Computed values

crystal, case, method, remark, activation energy of the vacancy hop relative to Ti's own (barrier difference less binding) [eV]
Ag on Ti's site in amorphous Ti42Si8N50, mean over sites, r²SCAN, not checked against measurements; a learned potential made the glass; some hops differ from the host atom's; other atoms move most in some hops; sites were chosen for an easy hop of the host's atom, -0.58